DFT results

crystal	space group	functional	remark	theoretical band-gap energy [eV]
SmZr2N3	P63mc	DFT (r2SCAN)	4f levels left out	0.00
monoclinic Si9O2N6	P2_1, monoclinic	DFT (r2SCAN)	-	1.76